Calculated properties

[r2SCAN] InGaZnO4 (amorphous, quench rate = 270 K/ps), 24 Zn atoms, defect-free quenched configuration #8 (remark: such values missed their lab check; a learned potential made the glass): mean abs(C_Q) of Zn-67 over all sites = 26.3 MHz, magnitude of the ⁶⁷Zn quadrupole coupling constant C_Q averaged over the 19 atoms with 4 O nearest neighbors = 26.4 MHz, magnitude of the ⁶⁷Zn quadrupole coupling constant C_Q averaged over the 4 atoms with 5 O nearest neighbors = 20.7 MHz